First-principles data

| Formula | Space group | System | Functional | Result | lab value |
|---|---|---|---|---|---|
| rhombohedral AlBiO3 | R3c | neutral H at an interstitial site (H_i), cell size N_atoms = 40 | DFT (PBEsol) | theoretical widest gap in the density of states around EF 2.335 eV; theoretical occupied-unoccupied gap 0.000 eV | - |
| AlInCu2O4 (10-10) surface | P-3m1 | 13.3 Å thick film | DFT (PBEsol) | electron affinity χ 4.51 eV | - |
| GeP | C2/m | sheet, 2 layers | DFT-LDA | me* 0.30 m_e | - |
| wurtzite InN | P63mc | (11-20) surface, 5.4 Å film | PBE+D3(BJ) | theoretical direct gap Eg,dir 0.356 eV | bulk InN (wurtzite, P63mc): band gap 0.69 eV (0 K) |